Computed values

Within DFT (r2SCAN), ZrPdGe (Pnma) is found to have a formation energy of -0.9 eV/atom.

Be3Ti5Ta2N9 (beryllium titanium tantalum nitride) (R3m) was studied in DFT (r2SCAN), where its formation energy equals -1.6 eV/atom.